Q: What does PBE+U give for orthorhombic CrInF₅ (Cmcm)?
A: The E_f is -2.78 eV/atom.

Task: estimate the PET-OMAD-S (machine-learned potential) result for defect chalcopyrite CdGa2Te4 (I-4).
Answer: E_f -0.32 eV/atom

Task: estimate the DFT (PBEsol) result for hexagonal PbZr₂O₃ (P6̄m2).
Answer: E_f -2.23 eV/atom

Task: estimate the PET-OMAD-S (machine-learned potential) result for Sc2GaAlN4 (P4/mmm).
Answer: E_f -1.31 eV/atom

Q: What does PET-MAD-S 1.6 (machine-learned potential) give for Sn3Pb3Si2 (P3m1)?
A: The E_f is 0.24 eV/atom.

Task: estimate the DFT-LDA result for cubic SnNiAu₂ (F4̄3m).
Answer: E_f 0.00 eV/atom

Q: What does DFT (PBE) give for orthorhombic SnHfTe₄ (Imma) (remark: doubtful: it includes the strain energy of another functional's geometry)?
A: The E_f is -0.42 eV/atom.

Q: What does optB88-vdW give for hexagonal NbMoSe₄ (P6̄m2) (remark: doubtful: it includes the strain energy of another functional's geometry)?
A: The E_f is -0.77 eV/atom.

Q: What does PET-OMAD-S+D3(BJ) (machine-learned potential) give for monoclinic Ga₄Te₂SeS (Cm)?
A: The E_f is -0.42 eV/atom.

Q: What does MACE-MPA-0 (machine-learned potential) give for orthorhombic MoCr₂N₃ (Immm)?
A: The E_f is -0.31 eV/atom.

Q: What does DFT (PBEsol) give for trigonal SnSi₃C₂Ge₂ (P3m1)?
A: The E_f is 0.14 eV/atom.

Q: What does LAK give for hexagonal Hg₂SSe (P6₃mc) (remark: doubtful: it includes the strain energy of another functional's geometry)?
A: The E_f is -0.03 eV/atom.